Relaxed structures from a DFT study of a Si dangling bond (backed by three N) near the interface of Si3N4 on the polar faces of Al0.25Ga0.75N

They can include metastable forms and reference structures, such as a clean host or a free molecule. Learned potentials proposed many of the starting structures, and made any amorphous part.

A reaction's end (Al20FGa55H22N146Si50), relaxed in r2SCAN:
294
Lattice="11.4786 0 0 -0.4415 11.4701 0 -0.3003 -0.2072 23.7841" pbc="T T T"
H 7.25 10.273 -0.002
N 10.188 1.201 0.459
N 0.04 6.627 0.545
N 9.164 4.414 0.68
N 6.979 1.974 0.787
N 3.815 2.698 0.845
N 0.737 3.518 0.837
N 6.077 5.008 0.794
N 2.114 8.891 0.843
N 10.551 9.673 0.813
N 4.301 11.067 0.775
N 1.626 0.408 0.943
N 8.289 7.363 0.917
N 3.09 5.791 0.958
N 5.211 8.031 0.981
N 7.457 10.401 0.982
Ga 8.732 2.494 1.233
Al 0.394 1.671 1.347
Ga 10.128 7.853 1.324
Al 9.236 10.958 1.294
Ga 6.537 0.263 1.414
Ga 3.349 0.877 1.443
Ga 5.673 3.169 1.416
Ga 10.943 4.87 1.401
Ga 1.786 7.041 1.383
Al 0.824 10.179 1.405
Ga 2.565 4.085 1.464
Ga 7.821 5.562 1.456
Al 4.748 6.255 1.474
Ga 3.884 9.326 1.51
Ga 6.968 8.619 1.551
N 8.782 2.51 3.247
N 9.216 10.933 3.219
N 0.349 1.748 3.265
N 10.956 4.84 3.312
N 10.092 7.834 3.287
N 0.85 10.069 3.32
N 6.521 0.196 3.365
N 3.482 0.944 3.387
N 5.651 3.309 3.368
N 2.565 4.046 3.411
N 7.815 5.539 3.377
N 4.812 6.313 3.393
N 1.728 7.106 3.378
N 3.884 9.318 3.434
N 6.943 8.606 3.46
Ga 1.673 0.436 3.917
Ga 10.088 1.235 3.934
Ga 6.992 2.002 3.929
Al 3.031 5.819 3.933
Ga 10.535 9.644 3.921
Ga 3.891 2.743 3.993
Ga 0.793 3.509 3.966
Ga 9.194 4.279 3.951
Al 6.078 5.045 3.983
Ga -0.042 6.604 3.991
Ga 8.325 7.336 3.98
Al 5.206 8.07 4.015
Al 2.126 8.852 4
Ga 7.449 10.427 3.967
Ga 4.338 11.137 4.037
N 1.686 0.454 5.891
N 10.091 1.221 5.889
N 6.983 1.95 5.902
N 3.888 2.743 5.935
N 0.767 3.537 5.921
N 9.247 4.293 5.902
N 6.101 5.035 5.867
N 2.99 5.837 5.857
N -0.038 6.553 5.942
N 8.331 7.353 5.916
N 5.185 8.124 5.896
N 2.155 8.847 5.902
N 10.528 9.646 5.876
N 7.417 10.451 5.92
N 4.364 11.125 5.988
Al 6.543 0.207 6.532
Ga 8.757 2.493 6.511
Ga 5.664 3.25 6.535
Ga 2.562 4.044 6.525
Al 10.977 4.796 6.522
Ga 7.869 5.551 6.498
Ga 4.768 6.314 6.518
Al 1.714 7.09 6.493
Ga 10.108 7.869 6.531
Ga 6.971 8.638 6.503
Al 3.887 9.361 6.524
Ga 0.823 10.14 6.548
Ga 9.205 10.911 6.539
Ga 3.446 0.957 6.564
Ga 0.378 1.731 6.556
N 6.534 0.212 8.436
N 10.989 4.787 8.418
N 7.825 5.549 8.434
N 1.723 7.092 8.382
N 6.943 8.622 8.448
N 3.919 9.325 8.414
N 3.418 0.997 8.527
N 0.414 1.696 8.529
N 8.755 2.498 8.454
N 5.628 3.279 8.493
N 2.608 4.002 8.486
N 4.825 6.311 8.478
N 10.104 7.908 8.473
N 0.843 10.189 8.522
N 9.21 10.911 8.492
Ga 9.197 4.308 9.028
Al 6.105 5.028 9.049
Ga -0.042 6.599 9.026
Ga 8.313 7.356 9.013
Al 5.22 8.087 9.027
Ga 10.085 1.232 9.109
Ga 6.979 1.994 9.091
Al 3.896 2.752 9.102
Ga 0.838 3.513 9.132
Ga 3.018 5.811 9.088
Ga 2.15 8.854 9.111
Ga 7.426 10.405 9.082
Ga 4.306 11.131 9.064
Al 1.715 0.45 9.17
Ga 10.556 9.69 9.188
N 6.129 5 10.943
N -0.016 6.641 10.949
N 8.344 7.379 10.922
N 5.211 8.087 10.915
N 3.902 2.762 11.002
N 9.194 4.312 10.951
N 2.965 5.84 11.035
N 7.431 10.41 11.044
N 4.262 11.048 11.006
N 1.687 0.453 11.097
N 10.068 1.295 11.054
N 7.04 1.979 11.063
N 0.818 3.493 11.133
N 2.179 8.805 11.079
N 10.558 9.754 11.208
Ga 10.967 4.865 11.525
Ga 6.465 0.166 11.586
Al 8.786 2.578 11.578
Ga 5.67 3.228 11.627
Ga 7.861 5.619 11.581
Ga 4.783 6.272 11.551
Ga 10.099 7.899 11.598
Ga 6.984 8.596 11.56
Al 3.928 9.267 11.603
Ga 3.476 0.967 11.711
Al 0.351 1.706 11.655
Al 1.671 7.069 11.674
Ga 2.604 4.056 11.778
Ga 9.131 11.024 11.754
Ga 0.944 10.115 11.866
H 0.225 1.512 13.233
H 3.73 1.128 13.29
N 6.094 0.012 13.419
N 8.944 2.949 13.384
N 5.009 6.114 13.448
N 6.983 8.286 13.449
N 10.796 5.203 13.452
N 8.076 5.772 13.497
N 1.4 7.152 13.547
N 9.997 7.819 13.492
N 4.061 8.696 13.554
N 5.579 3.147 13.723
N 2.957 4.278 13.651
N 9.025 0 13.8
N 1.579 9.832 13.814
H 6.552 3.397 13.936
H -0.013 4.536 13.87
Si 9.15 4.568 13.934
H 4.265 9.631 13.945
Si 8.4 7.417 14.002
Si 5.492 7.622 14.037
Si -0.209 6.843 14.112
Si 4.559 4.661 14.204
H 0.448 2.654 14.291
Si 2.388 8.345 14.313
Si 5.605 1.348 14.442
H 9.324 10.975 14.351
Si 6.959 11.191 14.478
Si 8.842 1.725 14.563
N 0.557 3.391 15.002
N 7.262 1.391 15.14
Si 2.178 3.903 15.113
Si 0.902 10.608 15.106
N 1.532 0.811 15.368
N 10.677 10.654 15.527
N 9.206 4.325 15.603
N 3.379 2.746 15.703
N 8.472 7.862 15.709
N 4.661 0.469 15.77
N 10.099 1.841 15.764
N 5.693 7.659 15.75
N 6.59 10.184 15.782
N 4.713 4.849 15.937
N -0.375 6.798 15.864
Si 10.62 3.461 16.026
N 2.816 8.052 16.006
Si -0.094 0.815 16.128
Si 3.026 1.185 16.138
H 9.049 5.12 16.208
N 1.957 5.261 16.235
Si 7.041 8.596 16.277
Si 9.815 7.592 16.745
Si 4.379 7.936 16.747
N 1.291 10.029 16.75
Si 4.545 3.359 16.832
Si 5.271 10.872 16.774
H 6.437 2.089 16.911
Si 3.448 5.407 17.043
Si 0.509 5.755 16.997
Si -0.362 10.207 17.149
N 4.255 9.578 17.398
N 11.082 4.213 17.466
Si 2.512 9.168 17.451
N 5.713 2.39 17.571
H 6.819 6.072 17.73
N 2.591 1.366 17.782
N 10.305 8.924 17.789
N -0.137 0.327 17.855
N 9.414 6.432 17.932
N 6.856 0.136 18.022
N 3.498 4.019 18.048
N 4.065 6.709 17.955
N 7.084 8.784 17.991
H 2.025 0.634 18.186
N 0.63 6.745 18.434
H 8.747 2.151 18.487
Si 7.954 6.01 18.668
Si 7.381 10.379 18.718
Si 2.675 2.745 18.785
Si 10.067 3.893 18.908
Si 5.928 1.308 18.995
N 9.643 2.215 18.965
N 8.362 4.444 19.218
Si 10.591 6.508 19.21
N 2.122 8.847 19.188
Si 10.363 0.695 19.266
N 8.983 10.681 19.337
Si 6.533 8.138 19.539
Si 10.121 9.303 19.499
Si 4.278 6.235 19.663
N 4.981 -0.025 19.786
N 1.307 3.033 19.823
Si 1.619 7.268 19.797
N 10.941 4.98 19.932
N 3.821 2.305 19.96
N 5.425 4.886 20.02
N 2.574 5.853 20.131
N 7.545 6.909 20.105
N 6.418 2.481 20.234
N 9.951 7.766 20.152
N 4.945 7.868 20.185
N 6.641 9.765 20.16
Si 7.105 4.065 20.307
N 2.141 0.324 20.35
N -0.015 9.9 20.446
Si 1.73 10.068 20.425
Si 1.131 4.654 20.474
Si 3.766 0.752 20.645
Si 4.903 3.348 20.624
Si 4.819 9.851 20.644
Si 1.123 1.599 20.901
N 10.984 0.953 20.985
H -0.377 10.702 20.974
Si 8.749 7.447 21.323
N 0.73 7.375 21.426
H 0.187 8.239 21.379
H 5.559 7.639 21.528
N 3.173 9.889 21.505
Si 7.322 10.173 21.743
N 8.361 0.37 21.957
N 7.317 4.362 22.05
N 8.421 8.931 22.082
H 7.541 0.923 22.229
N 0.779 4.834 22.186
N 9.549 6.064 22.223
N 5.568 10.265 22.227
N 4.029 0.923 22.33
N 4.508 3.557 22.278
Si 9.804 1.292 22.357
N 1.646 2.291 22.397
N 10.096 3.066 22.372
H 5.109 5.939 22.412
F 6.117 7.629 22.396
Si -0.154 6.251 22.508
Si 8.939 4.439 22.693
Si 5.704 4.695 22.83
Si 4.062 10.836 22.813
Si 3.394 2.383 22.91
Si 0.359 3.358 22.898
H 1.894 8.658 23.607
H 10.168 9.439 23.571
H 7.907 7.254 23.689
H 4.989 7.845 23.745

A reaction's end (Al20FGa55H22N146Si50), relaxed in r2SCAN:
294
Lattice="11.4786 0 0 -0.4415 11.4701 0 -0.3003 -0.2072 23.7841" pbc="T T T"
N 10.202 1.198 0.474
N 0.069 6.626 0.543
N 6.983 2.036 0.747
N 9.197 4.395 0.686
N 6.149 5.021 0.737
N 3.836 2.705 0.834
N 0.774 3.521 0.839
N 2.157 8.893 0.828
N 10.588 9.678 0.813
N 4.32 11.075 0.759
N 1.65 0.415 0.935
N 3.129 5.793 0.944
N 5.294 8.042 0.914
N 8.357 7.375 1.003
N 7.51 10.418 0.98
Ga 8.766 2.494 1.243
Ga 6.568 0.27 1.341
Al 0.418 1.676 1.346
Ga 10.184 7.861 1.341
Al 9.284 10.963 1.317
Ga 3.372 0.873 1.437
Ga 10.979 4.877 1.4
Al 4.794 6.273 1.421
Ga 1.815 7.045 1.364
Al 0.86 10.181 1.394
Ga 5.653 3.145 1.485
Ga 2.587 4.093 1.461
Ga 7.897 5.579 1.48
Ga 3.935 9.324 1.481
Ga 7.026 8.638 1.562
N 8.802 2.508 3.246
N 9.254 10.938 3.234
N 6.553 0.211 3.314
N 0.376 1.754 3.264
N 10.982 4.843 3.312
N 10.135 7.842 3.306
N 0.883 10.074 3.31
N 3.51 0.952 3.379
N 5.671 3.319 3.389
N 2.593 4.054 3.405
N 7.843 5.537 3.391
N 4.854 6.322 3.35
N 1.761 7.109 3.363
N 3.921 9.318 3.408
N 6.971 8.618 3.466
Ga 1.7 0.439 3.914
Ga 10.118 1.239 3.94
Ga 7.021 1.998 3.937
Al 3.066 5.828 3.917
Ga 10.572 9.648 3.931
Ga 3.9 2.746 4.006
Ga 0.819 3.515 3.966
Ga 9.224 4.277 3.958
Al 6.106 5.062 3.988
Ga -0.007 6.607 3.994
Ga 8.36 7.346 3.98
Al 5.238 8.077 4.006
Al 2.158 8.855 3.986
Ga 7.476 10.443 3.959
Ga 4.375 11.142 4.013
N 3.016 5.844 5.843
N 1.707 0.459 5.886
N 10.112 1.229 5.891
N 7.001 1.955 5.899
N 3.906 2.749 5.936
N 0.789 3.543 5.918
N 9.268 4.296 5.903
N 6.119 5.043 5.865
N -0.013 6.556 5.943
N 8.352 7.36 5.915
N 5.205 8.126 5.885
N 2.179 8.853 5.888
N 10.552 9.653 5.881
N 7.435 10.461 5.912
N 4.388 11.13 5.968
Al 6.561 0.211 6.533
Ga 8.776 2.497 6.516
Ga 5.682 3.258 6.537
Ga 2.58 4.054 6.526
Al 10.998 4.801 6.524
Ga 7.889 5.558 6.499
Ga 4.786 6.321 6.521
Al 1.738 7.096 6.489
Ga 10.131 7.874 6.532
Ga 6.99 8.646 6.497
Al 3.908 9.366 6.514
Ga 0.847 10.144 6.548
Ga 9.225 10.917 6.54
Ga 3.467 0.958 6.561
Ga 0.4 1.737 6.559
N 6.545 0.218 8.432
N 11.001 4.791 8.417
N 7.836 5.554 8.431
N 1.736 7.099 8.377
N 6.953 8.628 8.441
N 3.93 9.332 8.404
N 3.43 1.002 8.52
N 0.427 1.701 8.527
N 8.766 2.503 8.454
N 5.639 3.285 8.49
N 2.619 4.008 8.483
N 4.836 6.317 8.475
N 10.117 7.913 8.471
N 0.856 10.193 8.519
N 9.221 10.916 8.49
Ga 9.209 4.313 9.03
Al 6.116 5.035 9.05
Ga -0.029 6.604 9.026
Ga 8.324 7.362 9.011
Al 5.229 8.094 9.026
Ga 10.096 1.236 9.111
Ga 6.989 2 9.093
Al 3.905 2.758 9.102
Ga 0.849 3.518 9.135
Ga 3.028 5.817 9.091
Ga 2.162 8.86 9.113
Ga 7.437 10.409 9.082
Ga 4.316 11.135 9.062
Al 1.726 0.454 9.17
Ga 10.568 9.695 9.19
N 6.132 5.005 10.941
N -0.014 6.644 10.946
N 8.346 7.385 10.918
N 5.211 8.092 10.91
N 3.904 2.769 11
N 9.198 4.316 10.95
N 2.966 5.844 11.034
N 7.433 10.415 11.041
N 4.263 11.052 10.998
N 1.69 0.456 11.092
N 10.072 1.298 11.053
N 7.042 1.987 11.06
N 0.819 3.497 11.131
N 2.18 8.81 11.079
N 10.561 9.759 11.206
Ga 10.969 4.871 11.53
Ga 4.785 6.276 11.55
Ga 6.466 0.173 11.579
Al 8.79 2.583 11.579
Ga 5.671 3.235 11.631
Ga 7.863 5.625 11.581
Ga 10.101 7.903 11.6
Ga 6.985 8.6 11.558
Al 3.929 9.272 11.605
Ga 3.478 0.972 11.708
Al 0.355 1.708 11.655
Al 1.671 7.074 11.676
Ga 2.602 4.061 11.783
Ga 9.132 11.029 11.759
Ga 0.943 10.12 11.876
H 0.232 1.502 13.231
H 3.719 1.133 13.286
N 6.081 0.021 13.404
N 8.944 2.95 13.384
N 4.997 6.115 13.445
N 6.973 8.283 13.441
N 10.789 5.208 13.453
N 8.07 5.775 13.494
N 1.388 7.156 13.543
N 9.988 7.824 13.489
N 4.047 8.703 13.55
N 5.56 3.153 13.722
N 2.933 4.288 13.656
N 9.015 0.003 13.797
N 1.552 9.836 13.825
H 6.529 3.406 13.948
H -0.024 4.539 13.876
Si 9.144 4.572 13.934
H 4.252 9.635 13.949
Si 8.392 7.421 14.003
Si 5.479 7.624 14.033
Si -0.219 6.85 14.118
Si 4.535 4.667 14.206
H 0.434 2.644 14.295
Si 2.371 8.35 14.315
Si 5.585 1.351 14.433
H 9.304 10.973 14.358
Si 6.943 11.198 14.465
Si 8.829 1.729 14.565
N 0.534 3.389 14.997
N 7.245 1.395 15.129
Si 2.15 3.909 15.12
Si 0.863 10.593 15.127
N 1.497 0.797 15.39
N 9.193 4.324 15.601
N 10.639 10.637 15.56
N 3.341 2.742 15.701
N 5.675 7.66 15.741
N 8.459 7.871 15.705
N 4.636 0.469 15.751
N 10.078 1.835 15.775
N 6.561 10.184 15.752
N 4.681 4.843 15.936
N -0.39 6.81 15.868
Si 10.604 3.456 16.026
N 2.792 8.046 16
Si 3 1.179 16.138
Si -0.126 0.798 16.155
H 9.042 5.118 16.209
N 1.923 5.256 16.258
Si 7.023 8.603 16.266
Si 4.359 7.934 16.735
Si 4.513 3.349 16.823
Si 9.796 7.599 16.756
N 1.255 10.01 16.761
Si 5.248 10.865 16.751
H 6.402 2.074 16.889
Si 0.467 5.76 17.018
Si 3.421 5.4 17.054
Si -0.393 10.191 17.191
N 4.225 9.582 17.371
N 11.059 4.205 17.467
Si 2.49 9.162 17.452
N 5.679 2.374 17.551
H 6.822 6.01 17.586
N 2.597 1.353 17.796
N 10.267 8.912 17.834
N -0.152 0.322 17.878
N 9.397 6.422 17.918
N 4.048 6.707 17.941
N 6.842 0.133 17.992
N 7.053 8.802 17.966
N 3.484 4.005 18.055
H 2.037 0.616 18.199
H 8.74 2.131 18.482
N 0.558 6.743 18.462
Si 7.904 6.005 18.584
Si 7.357 10.376 18.706
Si 2.636 2.743 18.79
Si 10.044 3.886 18.9
Si 5.909 1.272 18.963
N 9.62 2.205 18.987
N 8.331 4.438 19.163
N 2.086 8.846 19.183
Si 10.341 0.68 19.282
Si 10.505 6.523 19.26
N 8.949 10.682 19.349
Si 6.47 8.152 19.515
Si 10.035 9.258 19.564
Si 4.256 6.308 19.665
N 4.953 -0.025 19.777
N 1.243 3.025 19.803
Si 1.573 7.267 19.786
N 10.892 4.971 19.94
N 3.72 2.346 20.042
N 5.409 4.931 20.047
N 7.455 6.886 19.982
N 2.543 5.86 20.101
N 4.866 7.959 20.09
N 6.607 9.782 20.139
N 6.352 2.49 20.174
Si 7.09 4.044 20.237
N 9.802 7.731 20.232
N 2.119 0.313 20.359
Si 1.687 10.056 20.428
Si 1.089 4.656 20.45
N -0.057 9.872 20.456
Si 3.748 0.752 20.64
Si 4.87 3.387 20.572
Si 4.776 9.755 20.632
Si 1.109 1.596 20.894
N 10.974 0.936 21
H -0.418 10.66 21.005
N 0.688 7.37 21.409
Si 8.483 7.357 21.434
H 0.121 8.219 21.36
N 3.126 9.881 21.511
Si 7.277 10.183 21.722
N 8.329 0.394 21.966
N 7.421 4.15 22.019
N 8.364 8.971 22.084
H 7.522 0.966 22.228
N 0.792 4.836 22.177
N 9.558 6.01 22.244
N 5.529 10.179 22.227
N 4.062 0.926 22.323
N 4.575 3.58 22.285
H 4.39 6.71 22.255
Si 9.804 1.273 22.358
N 1.676 2.298 22.385
N 10.153 3.036 22.393
F 7.098 6.794 22.392
Si -0.172 6.241 22.487
H 3.815 6.334 22.554
Si 9.03 4.399 22.693
Si 4.044 10.812 22.786
Si 3.402 2.371 22.898
Si 0.395 3.36 22.897
Si 5.987 4.219 22.938
H 1.924 8.664 23.589
H 10.182 9.44 23.572
H 5.06 7.912 23.681
H 7.905 7.181 23.775
H 7.184 9.99 23.773

A reaction's end (Al20FGa55H22N146Si50), relaxed in r2SCAN:
294
Lattice="11.4786 0 0 -0.4415 11.4701 0 -0.3003 -0.2072 23.7841" pbc="T T T"
H 7.281 10.316 0.015
N 10.2 1.205 0.471
N 0.049 6.634 0.535
N 9.179 4.408 0.675
N 6.993 1.981 0.78
N 3.834 2.721 0.829
N 0.758 3.53 0.831
N 6.092 5.029 0.767
N 2.129 8.896 0.843
N 10.566 9.684 0.811
N 4.305 11.078 0.773
N 1.639 0.421 0.939
N 3.107 5.818 0.913
N 8.31 7.372 0.915
N 5.256 8.04 0.934
N 7.473 10.426 1
Ga 8.745 2.498 1.235
Al 0.408 1.682 1.345
Ga 10.143 7.861 1.322
Al 9.254 10.972 1.305
Ga 6.538 0.277 1.415
Ga 3.364 0.895 1.428
Ga 5.693 3.19 1.391
Ga 2.579 4.09 1.448
Ga 10.953 4.876 1.392
Ga 7.842 5.574 1.44
Ga 1.773 7.066 1.401
Al 0.845 10.191 1.4
Al 4.789 6.273 1.475
Ga 6.994 8.636 1.536
Ga 3.908 9.328 1.491
N 8.793 2.517 3.246
N 9.232 10.94 3.225
N 0.362 1.76 3.263
N 10.967 4.848 3.305
N 10.108 7.844 3.285
N 0.865 10.076 3.315
N 6.529 0.207 3.364
N 3.493 0.959 3.376
N 5.664 3.322 3.352
N 2.582 4.071 3.389
N 7.826 5.549 3.364
N 4.816 6.323 3.379
N 1.743 7.107 3.375
N 6.952 8.613 3.447
N 3.899 9.323 3.42
Ga 1.687 0.447 3.911
Ga 10.101 1.244 3.935
Ga 7 2.013 3.925
Ga 9.204 4.287 3.946
Ga 10.55 9.652 3.923
Ga 3.906 2.757 3.981
Ga 0.807 3.522 3.958
Al 6.092 5.053 3.975
Al 3.043 5.828 3.953
Ga -0.035 6.609 3.991
Ga 8.336 7.345 3.972
Al 5.219 8.083 4.011
Al 2.141 8.861 3.994
Ga 7.459 10.436 3.963
Ga 4.346 11.147 4.028
N 1.695 0.461 5.885
N 10.099 1.229 5.887
N 6.989 1.959 5.896
N 3.895 2.753 5.923
N 0.779 3.546 5.912
N 9.255 4.301 5.896
N 6.108 5.044 5.857
N 2.999 5.844 5.861
N -0.029 6.56 5.939
N 8.338 7.361 5.908
N 5.193 8.129 5.89
N 2.164 8.852 5.894
N 10.538 9.653 5.875
N 7.424 10.457 5.915
N 4.37 11.131 5.98
Al 6.549 0.214 6.527
Ga 8.763 2.5 6.508
Ga 5.67 3.259 6.531
Ga 2.57 4.048 6.528
Al 10.985 4.802 6.519
Ga 7.877 5.558 6.495
Ga 4.779 6.321 6.522
Al 1.721 7.098 6.497
Ga 10.114 7.876 6.529
Ga 6.979 8.645 6.501
Al 3.895 9.367 6.521
Ga 0.832 10.147 6.546
Ga 9.213 10.918 6.538
Ga 3.454 0.965 6.559
Ga 0.387 1.739 6.553
N 6.537 0.216 8.43
N 8.758 2.502 8.45
N 10.993 4.791 8.414
N 7.828 5.554 8.429
N 1.726 7.097 8.382
N 6.946 8.626 8.444
N 3.922 9.33 8.409
N 3.423 1.003 8.521
N 0.418 1.701 8.524
N 5.631 3.284 8.488
N 2.612 4.006 8.485
N 4.829 6.316 8.476
N 10.107 7.912 8.47
N 0.847 10.193 8.518
N 9.213 10.915 8.489
Ga 9.2 4.312 9.026
Al 6.108 5.032 9.05
Ga -0.039 6.603 9.026
Ga 8.315 7.36 9.012
Al 5.222 8.092 9.028
Ga 10.088 1.236 9.107
Ga 6.981 1.998 9.09
Al 3.899 2.757 9.104
Ga 0.841 3.517 9.133
Ga 3.021 5.815 9.091
Ga 2.154 8.859 9.113
Ga 7.429 10.409 9.081
Ga 4.31 11.135 9.063
Al 1.718 0.455 9.167
Ga 10.56 9.694 9.188
N 9.194 4.313 10.948
N 6.128 5.001 10.942
N -0.018 6.642 10.947
N 8.342 7.382 10.919
N 5.209 8.088 10.914
N 3.902 2.765 11.002
N 2.964 5.842 11.037
N 7.43 10.412 11.042
N 4.262 11.05 11.002
N 1.686 0.454 11.091
N 10.068 1.296 11.05
N 7.039 1.981 11.06
N 0.817 3.495 11.131
N 2.179 8.807 11.078
N 10.558 9.756 11.206
Ga 10.966 4.867 11.526
Ga 6.464 0.168 11.587
Al 8.786 2.579 11.576
Ga 5.669 3.23 11.632
Ga 7.86 5.621 11.58
Ga 4.783 6.273 11.556
Ga 10.097 7.901 11.599
Ga 6.982 8.597 11.56
Al 3.927 9.269 11.607
Ga 3.475 0.969 11.71
Al 0.351 1.706 11.653
Al 1.668 7.071 11.675
Ga 2.603 4.058 11.784
Ga 9.13 11.026 11.756
Ga 0.943 10.118 11.868
H 0.227 1.507 13.23
H 3.715 1.123 13.287
N 6.091 0.01 13.417
N 8.94 2.946 13.382
N 10.789 5.202 13.45
N 6.975 8.283 13.446
N 8.071 5.771 13.494
N 5.004 6.112 13.452
N 1.389 7.153 13.545
N 9.987 7.819 13.491
N 4.054 8.695 13.554
N 5.573 3.144 13.724
N 2.948 4.28 13.657
N 9.02 -0.003 13.798
N 1.571 9.833 13.811
H 6.545 3.395 13.941
H -0.02 4.537 13.871
Si 9.143 4.566 13.932
Si 8.39 7.417 14.003
Si 5.484 7.621 14.042
H 4.256 9.629 13.95
Si -0.219 6.843 14.113
Si 4.551 4.659 14.212
H 0.442 2.653 14.292
Si 2.378 8.344 14.315
Si 5.603 1.344 14.446
H 9.32 10.973 14.351
Si 6.954 11.183 14.481
Si 8.836 1.722 14.562
N 0.548 3.392 15.001
N 7.258 1.385 15.141
Si 2.169 3.901 15.121
Si 0.892 10.606 15.105
N 1.523 0.808 15.375
N 10.665 10.652 15.525
N 9.196 4.32 15.599
N 3.367 2.739 15.704
N 8.458 7.858 15.708
N 4.655 0.465 15.765
N 10.092 1.838 15.764
N 5.683 7.656 15.752
N 6.583 10.177 15.783
N 4.705 4.838 15.944
N -0.392 6.792 15.862
Si 10.611 3.459 16.024
N 2.801 8.045 16.003
Si -0.104 0.811 16.132
Si 3.021 1.179 16.141
H 9.035 5.113 16.207
N 1.946 5.254 16.251
Si 7.03 8.589 16.292
Si 9.797 7.584 16.745
Si 4.365 7.927 16.748
N 1.277 10.021 16.745
Si 4.538 3.345 16.835
Si 5.263 10.863 16.774
H 6.424 2.065 16.919
Si 0.491 5.756 17.002
Si 3.439 5.393 17.06
Si -0.374 10.2 17.145
Si 2.502 9.165 17.448
N 4.238 9.577 17.381
N 11.067 4.212 17.464
N 5.698 2.367 17.575
H 6.796 6.044 17.691
N 2.598 1.35 17.791
N 10.285 8.921 17.785
N -0.15 0.317 17.856
N 9.384 6.434 17.936
N 6.852 0.121 18.025
N 4.052 6.703 17.954
N 7.079 8.768 18.005
N 3.495 3.998 18.052
H 2.04 0.613 18.195
N 0.582 6.761 18.429
H 8.746 2.137 18.49
Si 7.914 5.991 18.645
Si 7.367 10.36 18.732
Si 2.666 2.732 18.794
Si 10.055 3.888 18.902
Si 5.917 1.276 19.003
N 9.637 2.207 18.976
N 8.346 4.426 19.188
Si 10.553 6.516 19.221
N 2.1 8.848 19.183
Si 10.357 0.687 19.272
N 8.972 10.676 19.358
Si 10.099 9.3 19.488
Si 6.492 8.125 19.568
Si 4.258 6.285 19.686
N 4.976 -0.053 19.803
N 1.28 3.028 19.811
Si 1.589 7.267 19.781
N 10.918 4.981 19.928
N 3.786 2.312 20.003
N 5.417 4.909 20.023
N 2.532 5.84 20.072
N 7.485 6.859 20.101
N 4.884 7.933 20.117
N 6.385 2.478 20.223
N 9.877 7.777 20.16
N 6.637 9.755 20.17
Si 7.108 4.038 20.29
N 2.133 0.321 20.361
N -0.036 9.89 20.442
Si 1.711 10.065 20.428
Si 1.12 4.659 20.451
Si 4.884 3.378 20.611
Si 3.768 0.739 20.653
Si 4.776 9.737 20.654
Si 1.123 1.602 20.901
N 10.983 0.938 20.994
H -0.396 10.702 20.96
Si 8.682 7.377 21.319
H 0.129 8.23 21.336
N 0.671 7.367 21.381
N 3.136 9.903 21.515
Si 7.255 10.096 21.769
N 8.367 0.286 22.013
N 7.366 4.289 22.029
N 0.781 4.838 22.177
N 9.544 6.034 22.216
N 8.201 8.749 22.179
H 7.563 0.831 22.349
N 4.074 0.947 22.333
N 4.514 3.663 22.274
N 5.529 10.154 22.258
Si 9.809 1.258 22.366
N 1.67 2.303 22.389
N 10.119 3.039 22.376
H 5.595 6.151 22.386
Si -0.165 6.249 22.484
F 3.297 6.864 22.633
Si 8.967 4.402 22.681
Si 5.794 4.754 22.789
Si 4.048 10.829 22.804
Si 3.428 2.42 22.888
Si 0.375 3.357 22.888
H 3.025 6.186 23.358
H 1.93 8.628 23.608
H 10.212 9.453 23.571
H 7.948 7.324 23.688
H 4.928 7.848 23.695
